{"compound": "otherwise H-saturated Si(110) surface", "system": "loss peak (mostly the Si-H stretch of SiH bonded to three Si) in the infrared difference spectrum (after less before, reacting groups only, field normal to the surface, 20 cm-1 line width) of the step Cl* + H* → HCl(g) (at two bonded surface atoms (Si-Cl and Si-H)), 1.3 nm² surface cell", "method": "r2SCAN+rVV10", "remark": "the product may have lower forms", "harmonic wavenumber [cm-1]": 2175}